Computed values

wurtzite GaN [P63mc], Pt on Ga's site, charge 0, spin 3/2, about C3v symmetry, nucleus: Ga with 4 N at 1.93 to 1.95 Å, 3.2 Å from the atom with the most spin, mean of 3 alike by PBEsol on HSE06 geometries (remark: the sign means little, as η is near 1) => ⁶⁹Ga quadrupole coupling constant 4.83 MHz